First-principles data

LaPd₂Ge₂ (lanthanum palladium germanide) (I4/mmm), (1 0 0) slab, film thickness 8.8 Å by PBEsol+SOC → work function 4.06 eV